compound	space group	system	method	result
C₁₉H₁₃N₃	P1̄	-	r2SCAN+rVV10	electron density of states mass 9.2 m_e; effective density of conduction states at 300 K 7e+20 per cm³; distance to the next conduction band 0.09 eV; hole mass 7.2 m_e; hole density of states mass 6.7 m_e; effective density of valence states at 300 K 4.4e+20 per cm³
PTO	P2₁/c	-	r²SCAN	hole mass (along b) 0.93 m_e; hole mass (at 6° from c) 1.1 m_e; hole mass (at 6° from the normal to the bc plane) 3.8 m_e
La2Pd4SnSi3	P-4m2	-	r²SCAN	formation energy -0.9 eV/atom
Ag4ZnIn	C2/m	-	r²SCAN	interband ε2 (3 eV) 8.6; interband ε2 (5 eV) 3.0
FeInNpO6	P42nm	237Np Mössbauer spectrum	r²SCAN	isomer shift against NpAl2 (Np) -60 mm/s
intermetallic La₂Y₃Mg₂	Cmmm	-	r²SCAN	magnetic moment 0.0 μB/atom
Pb3Sn4S8	C2/m	-	r2SCAN+rVV10	mean Bader charge (Pb) 1.06 e; mean Bader charge (Sn) 1.22 e; mean Bader charge (S) -1.01 e
ZrCoRhGa	F-43m	-	r²SCAN	bulk modulus 175 GPa